Simulation summary

[DFT-PBEsol] Zr2HfTiSi4 (zirconium hafnium titanium silicide) [Pm], 1 + 1 superlattice: average DOS within approximately ±0.4 eV of the Fermi level = 0.335 states/eV per atom
[DFT-r2SCAN] Cu2GeSSe2 [Cmc2_1]: enthalpy of formation = -0.32 eV per atom